polar orthorhombic ZrO2 (space group 29) with a cation-site Ce fraction of 12.5%, (111) thin film, in-plane biaxial strain -2%, one Zr28Ce4O64 quasirandom supercell, homogeneous ferroelectric switching with the path passing through the tetragonal polymorph | r2SCAN+rVV10 | VTS per cation 34.34 Å3 | calculated VBM–CBM gap (at the transition state) 2.52 eV
polar o-ZrO2 co-doped with cation-site V (3.12%) and anion-site N (1.56%), zero stress, one Zr31VO63N SQS supercell, coherent switching, oxygen moving across the cation planes, Pbcm pathway | r2SCAN+rVV10 | VTS per cation 32.91 Å3 | calculated VBM–CBM gap (at the transition state) 2.50 eV
antipolar orthorhombic (Pbca) Hf0.5Zr0.5O2, clamped to the polar phase's (011) plane at -1% biaxial strain, in its own lowest orientation, one quasi-random Hf16Zr16O64 cell | r2SCAN+rVV10 | volume per cation 32.98 Å3 | average in-plane normal stress, (σ1 + σ2)/2, tension positive -3.3 GPa
polar orthorhombic ZrO2 (space group 29) with cation-site In at 6.25% and compensating O vacancies on 1.56% of the O sublattice, (111) film, 0% biaxial strain, one Zr30In2O63 SQS, lowest-barrier unconstrained switching path found, 32 f.u. | r2SCAN+rVV10 | VTS per cation 34.00 Å3 | calculated VBM–CBM gap (at the transition state) 3.94 eV
zinc blende GaN with Mg on 25% of the cation sites and W on 8.33% of the cation sites, stress-free, one quasi-random Ga32Mg12W4N48 cell | r2SCAN+rVV10 | volume per cation 23.81 Å3
polar orthorhombic Hf0.5Zr0.5O2 (space group 29) with cation-site Sr at 3.12% and compensating O vacancies on 1.56% of the O sublattice, ε = -1% (biaxial), (001) film, Zr16Hf15SrO63 SQS supercell, uniform P reversal, oxygen moving across the cation planes via a Pbcm structure | r2SCAN+rVV10 | VTS per cation 32.83 Å3 | calculated VBM–CBM gap (at the transition state) 3.90 eV
wurtzite AlN doped with Si (6.25% of cation sites), charge-compensated by cation vacancies (2.08% of cation sites), (0001) film, 0% biaxial strain, one Al44Si3N48 SQS, lowest-barrier unconstrained switching path found, 48 f.u. | r2SCAN+rVV10 | VTS per cation 20.89 Å3 | c/a ratio at the transition state 1.627 | calculated VBM–CBM gap (at the transition state) 3.39 eV
polar orthorhombic HfO2 (space group 29) with cation-site Y at 6.25% and compensating O vacancies on 1.56% of the O sublattice, film constrained in plane to the (001) net of the polar phase, biaxially strained by +3%, own lowest-energy orientation, alloy modeled by one Hf30Y2O63 SQS | r2SCAN+rVV10 | volume per cation 34.65 Å3 | average in-plane normal stress, (σ1 + σ2)/2, tension positive 8.4 GPa